* gas-phase ion-pair formation e⁻ + Ta(NEt)F3 → TaF3⁻ + NEt⁺ (rearranged) + e⁻: ωB97M-V//ωB97X-D3(BJ) (remark: not checked against measurements) 0 K thermochemical threshold energy 11.81 eV
* the gas-phase dissociative ionization e⁻ + CuCp(PF3) → Cu(PF3)⁺ + Cp + 2 e⁻: PBE0-D3(BJ)//ωB97X-D3(BJ) (remark: not checked against measurements) 0 K thermochemical threshold energy 10.25 eV
* gas-phase ion-pair formation e⁻ + AuCl(PMe3) → AuCl⁻ + PMe3⁺ + e⁻: r2SCAN-D4//ωB97X-D3(BJ) (remark: not checked against measurements) 0 K thermochemical threshold energy 8.58 eV
* gas-phase dissociative ionization e⁻ + GeMe3(CH2tBu) → GeMe3⁺ + CH2tBu + 2 e⁻: r2SCAN-D4//ωB97X-D3(BJ) (remark: not checked against measurements) 0 K thermochemical threshold energy 9.37 eV
* gas-phase ion-pair formation e⁻ + TaCl4(SMe) → TaCl4⁺ + SMe⁻ + e⁻: B2GP-PLYP-D3(BJ)//ωB97X-D3(BJ) (remark: not checked against measurements) 0 K thermochemical threshold energy 8.23 eV
* SiBr2I⁺ + F + 2e⁻ channel in electron ionization of gaseous SiFBr2I: PBE0-D3(BJ)//ωB97X-D3(BJ) (remark: not checked against measurements) 0 K thermochemical threshold energy 13.57 eV
* gas-phase dissociative electron attachment e⁻ + Zn(OtBu)2 → Zn(OtBu) + OtBu⁻: B2GP-PLYP-D3(BJ)//ωB97X-D3(BJ) (remark: not checked against measurements) 0 K thermochemical threshold energy 1.94 eV
* ion-pair production in the gas phase (e + SnFBr3 → SnBr3⁺ + F⁻ + e): B2GP-PLYP-D3(BJ)//ωB97X-D3(BJ) (remark: not checked against measurements) 0 K thermochemical threshold energy 9.34 eV
* gas-phase ion-pair formation e⁻ + HfCl3(OMe) → HfCl2(OMe)⁺ + Cl⁻ + e⁻: B2GP-PLYP-D3(BJ)//ωB97X-D3(BJ) (remark: not checked against measurements) 0 K thermochemical threshold energy 8.90 eV
* the gas-phase dissociative ionization e⁻ + HfMeF → HfMe⁺ + F + 2 e⁻: CCSD(T)//ωB97X-D3(BJ) (remark: not checked against measurements; the spin-orbit correction may lower a closed shell slightly too much) 0 K thermochemical threshold energy 13.37 eV
* dissociative ionization of gaseous SiH(NH2)3 to SiH(NH2)2⁺ + NH2 + 2e⁻ by electron impact: r2SCAN-D4//ωB97X-D3(BJ) (remark: not checked against measurements) 0 K thermochemical threshold energy 10.39 eV
* gas-phase dissociative electron attachment e⁻ + ZnMe(NCO) → Zn(NCO)⁻ + CH3: PBE0-D3(BJ)//ωB97X-D3(BJ) (remark: not checked against measurements) 0 K thermochemical threshold energy 1.07 eV
* gas-phase dissociative electron attachment e⁻ + AlBr3(NHMe2) → AlBr2(NHMe2)⁻ + Br: CCSD(T)//ωB97X-D3(BJ) (remark: not checked against measurements) 0 K thermochemical threshold energy 3.06 eV
* dissociative electron ionisation of isolated PbI3 to PbI2⁺ + I + 2e⁻ (cation rearranged): B2GP-PLYP-D3(BJ)//ωB97X-D3(BJ) (remark: not checked against measurements) 0 K thermochemical threshold energy 9.18 eV
* gas-phase dissociative ionization e⁻ + GaMe2(GeH3) → GaMe(GeH3)⁺ + CH3 + 2 e⁻: B2GP-PLYP-D3(BJ)//ωB97X-D3(BJ) (remark: not checked against measurements) 0 K thermochemical threshold energy 9.08 eV
* RhO(OH)⁻ + OH channel of dissociative attachment to RhO(OH)2 in the gas phase: r2SCAN-D4//ωB97X-D3(BJ) (remark: not checked against measurements) 0 K thermochemical threshold energy 1.27 eV